Task: estimate the r2SCAN result for ZnPb3S3Se [R3m].
Answer: mass density 7.327 g/cm^3, average nearest-neighbor distance 2.862 Å, lattice parameter a 4.078 Å, length of lattice vector c 40.69 Å and average distance from the Zn site to its 6 nearest neighbors 2.681 Å

Q: What does PBEsol give for W$_2$Ru$_7$Pt [P3m1, No. 156]?
A: The mass density is 15.09 g/cm^3, the average nearest-neighbor distance is 2.648 Å, the lattice parameter a is 2.727 Å, the length of lattice vector c is 21.71 Å and the average distance from the Pt site to its 12 nearest neighbors is 2.745 Å.

Q: What does PBEsol give for Fe$_6$CoPt$_2$Mn [P4mm, No. 99]?
A: The mass density is 11.76 g/cm^3, the average nearest-neighbor distance is 2.476 Å, the lattice parameter a is 2.731 Å, the length of lattice vector c is 15.89 Å and the average distance from the Mn site to its 13 nearest neighbors is 2.536 Å.

Task: estimate the PBEsol result for FeGe$_4$S$_2$Te$_3$ [Cm, No. 8].
Answer: mass density 6.024 g/cm^3, average nearest-neighbor distance 2.626 Å, lattice parameter a 7.025 Å, unit-cell edge length b 3.891 Å, length of lattice vector c 16.25 Å and β (conventional cell) 100.0 degrees

Task: estimate the PBEsol result for RbSeO$_4$F [P$\bar{1}$, No. 2].
Answer: mass density 3.375 g/cm^3, average nearest-neighbor distance 1.763 Å, lattice parameter a 5.620 Å, unit-cell edge length b 6.032 Å, length of lattice vector c 7.803 Å and average distance from the Se site to its 3 nearest neighbors 1.636 Å

Task: estimate the r2SCAN result for Sc$_3$Hf$_2$TaIr$_6$ [Cmmm, No. 65].
Answer: mass density 15.02 g/cm^3, average nearest-neighbor distance 2.778 Å, lattice parameter a 4.367 Å, unit-cell edge length b 13.09 Å, length of lattice vector c 7.067 Å and average distance from the Ta site to its 14 nearest neighbors 2.965 Å

Task: estimate the r2SCAN result for ZnTiCl$_6$ [R$\bar{3}$, No. 148].
Answer: mass density 3.091 g/cm^3, average nearest-neighbor distance 2.366 Å, lattice parameter a 6.071 Å, length of lattice vector c 16.46 Å and average distance from the Cl site to its 2 nearest neighbors 2.407 Å

Task: estimate the r2SCAN result for RbKInSb [P$\bar{6}$m2, No. 187].
Answer: mass density 3.813 g/cm^3, average nearest-neighbor distance 3.494 Å, lattice parameter a 5.668 Å, length of lattice vector c 11.31 Å and average distance from the In site to its 3 nearest neighbors 3.272 Å

Q: What does HSE06 give for CsSrP [P4/nmm, No. 129]?
A: The mass density is 3.559 g/cm^3, the average nearest-neighbor distance is 3.223 Å, the lattice parameter a is 5.382 Å, the length of lattice vector c is 8.101 Å and the average distance from the Sr site to its 4 nearest neighbors is 3.061 Å.

Task: estimate the r2SCAN+D3(BJ) result for Zr2Ta2Se7Te [Pm].
Answer: mass density 6.957 g/cm^3, average nearest-neighbor distance 2.653 Å, lattice parameter a 6.331 Å, unit-cell edge length b 3.646 Å, length of lattice vector c 12.66 Å and β (conventional cell) 90.05 degrees

Q: What does r2SCAN give for ScPtNS [P4/mmm]?
A: The mass density is 8.279 g/cm^3, the average nearest-neighbor distance is 2.369 Å, the lattice parameter a is 3.350 Å, the length of lattice vector c is 5.114 Å and the average distance from the Pt site to its 6 nearest neighbors is 2.431 Å.

Task: estimate the r2SCAN result for ordered Ta$_{0.5}$Nb$_{0.5}$P [P3m1, No. 156].
Answer: mass density 7.065 g/cm^3, average nearest-neighbor distance 2.407 Å, lattice parameter a 3.475 Å, length of lattice vector c 15.09 Å and average distance from the P site to its 4 nearest neighbors 2.422 Å

Q: What does r2SCAN give for Rh5TlAl4 [P4/mmm]?
A: The mass density is 9.705 g/cm^3, the average nearest-neighbor distance is 2.590 Å, the lattice parameter a is 2.976 Å, the length of lattice vector c is 15.97 Å and the average distance from the Tl site to its 14 nearest neighbors is 3.028 Å.

Q: What does PBEsol give for CrGa [P2$_1$3, No. 198] (remark: not the ground state; doubtful)?
A: The mass density is 7.743 g/cm^3, the average nearest-neighbor distance is 2.397 Å, the lattice parameter a is 4.709 Å and the average distance from the Ga site to its 13 nearest neighbors is 2.701 Å.

Task: estimate the HSE06+D3 result for C2H10N2OSe3W [P21/c].
Answer: mass density 3.494 g/cm^3, average nearest-neighbor distance 1.329 Å, lattice parameter a 8.901 Å, unit-cell edge length b 10.92 Å, length of lattice vector c 13.11 Å and β (conventional cell) 131.9 degrees

Q: What does r2SCAN+D3(BJ) give for Ge$_3$S$_5$Te [P3m1, No. 156]?
A: The mass density is 4.479 g/cm^3, the average nearest-neighbor distance is 2.468 Å, the lattice parameter a is 3.427 Å, the length of lattice vector c is 18.44 Å and the average distance from the Ge site to its first coordination shell is 2.404 Å.

Task: estimate the r2SCAN result for ordered ZnGeP$_{0.5}$As$_{1.5}$ [C2, No. 5].
Answer: mass density 5.051 g/cm^3, average nearest-neighbor distance 2.396 Å, lattice parameter a 7.945 Å, unit-cell edge length b 11.07 Å, length of lattice vector c 7.947 Å and β (conventional cell) 90.21 degrees

Task: estimate the r2SCAN result for Y$_3$PdCd$_2$ [P$\bar{3}$m1, No. 164].
Answer: mass density 6.792 g/cm^3, average nearest-neighbor distance 3.115 Å, lattice parameter a 5.143 Å, length of lattice vector c 6.382 Å and average distance from the Pd site to its 8 nearest neighbors 3.134 Å

Task: estimate the PBEsol result for PbMoSe$_4$ [P$\bar{1}$, No. 2].
Answer: mass density 6.859 g/cm^3, average nearest-neighbor distance 2.518 Å, lattice parameter a 6.466 Å, unit-cell edge length b 6.815 Å, length of lattice vector c 7.662 Å and average distance from the Pb site to its 6 nearest neighbors 3.066 Å

Task: estimate the PBEsol result for Ni$_2$CoGe [F$\bar{4}$3m, No. 216].
Answer: mass density 9.436 g/cm^3, average nearest-neighbor distance 2.423 Å, lattice parameter a 5.596 Å and average distance from the Ni site to its 8 nearest neighbors 2.423 Å

Task: estimate the r2SCAN result for HfZr$_2$GeO$_8$ [Cmmm, No. 65].
Answer: mass density 6.550 g/cm^3, average nearest-neighbor distance 1.984 Å, lattice parameter a 6.691 Å, unit-cell edge length b 6.736 Å, length of lattice vector c 6.317 Å and average distance from the Zr site to its 6 nearest neighbors 2.094 Å

Task: estimate the r2SCAN result for Co$_2$CuAl$_4$ [R$\bar{3}$m, No. 166].
Answer: mass density 5.304 g/cm^3, average nearest-neighbor distance 2.404 Å, lattice parameter a 4.052 Å, length of lattice vector c 19.11 Å and average distance from the Cu site to its 14 nearest neighbors 2.637 Å

Task: estimate the r2SCAN result for SnSe$_2$ [Pbcn, No. 60].
Answer: mass density 5.140 g/cm^3, average nearest-neighbor distance 2.602 Å, lattice parameter a 5.285 Å, unit-cell edge length b 8.371 Å, length of lattice vector c 8.082 Å and average distance from the Sn site to its 6 nearest neighbors 3.034 Å
When SnSe2 (trigonal, P-3m1) is measured, the density is 6.01 g/cm³.

Q: What does r2SCAN give for Ga$_4$Al$_3$As$_3$Sb$_4$ [R3m, No. 160]?
A: The mass density is 4.804 g/cm^3, the average nearest-neighbor distance is 2.535 Å, the lattice parameter a is 4.216 Å, the length of lattice vector c is 72.19 Å and the average distance from the As site to its 4 nearest neighbors is 2.524 Å.

Q: What does r2SCAN give for FeCo$_2$Ir$_2$ZnGa$_2$ [P$\bar{4}$m2, No. 115]?
A: The mass density is 12.37 g/cm^3 and the average nearest-neighbor distance is 2.545 Å.

Q: What does PBEsol give for Pd$_2$Co$_3$In$_2$ [C2/m, No. 12]?
A: The mass density is 10.23 g/cm^3, the average nearest-neighbor distance is 2.529 Å, the lattice parameter a is 8.608 Å, the unit-cell edge length b is 4.080 Å, the length of lattice vector c is 5.735 Å and the β (conventional cell) is 93.45 degrees.

Q: What does r2SCAN give for Co$_6$NiPd [Pm, No. 6] (Pm ordering, 67% unlike pairs)?
A: The mass density is 9.552 g/cm^3, the average nearest-neighbor distance is 2.450 Å, the lattice parameter a is 5.038 Å, the unit-cell edge length b is 8.194 Å, the length of lattice vector c is 6.676 Å and the β (conventional cell) is 101.0 degrees.

Q: What does r2SCAN give for Ti$_3$RuZn$_2$ [I4/mmm, No. 139] (I4/mmm ordering, 56% unlike pairs)?
A: The mass density is 6.936 g/cm^3, the average nearest-neighbor distance is 2.673 Å, the lattice parameter a is 4.406 Å and the length of lattice vector c is 18.52 Å.

Q: What does HSE06 give for Na$_3$NbSe$_2$Te$_2$ [Fmm2, No. 42]?
A: The mass density is 4.031 g/cm^3, the average nearest-neighbor distance is 2.717 Å, the lattice parameter a is 10.18 Å, the unit-cell edge length b is 11.71 Å, the length of lattice vector c is 7.955 Å and the average distance from the Na site to its 6 nearest neighbors is 3.280 Å.

Q: What does r2SCAN give for HfNbO4 (hafnium niobium oxide) [I-4m2, #119]?
A: The mass density is 6.859 g/cm^3, the average nearest-neighbor distance is 2.041 Å, the lattice parameter a is 3.969 Å, the length of lattice vector c is 10.31 Å and the average distance from the Nb site to its 6 nearest neighbors is 2.052 Å.

Q: What does r2SCAN give for RhGe [F$\bar{4}$3m, No. 216]?
A: The mass density is 7.180 g/cm^3, the average nearest-neighbor distance is 2.362 Å, the lattice parameter a is 5.456 Å and the minimum nearest-neighbour distance for Rh is 2.362 Å.
Experiment gives RhGe (Pnma) a density of 9.7 g/cm³ (experimental, not X-ray).

Q: What does r2SCAN give for MoAsP [P2/c, No. 13]?
A: The mass density is 7.039 g/cm^3, the average nearest-neighbor distance is 2.458 Å, the lattice parameter a is 7.566 Å, the unit-cell edge length b is 6.579 Å, the length of lattice vector c is 8.763 Å and the β (conventional cell) is 119.2 degrees.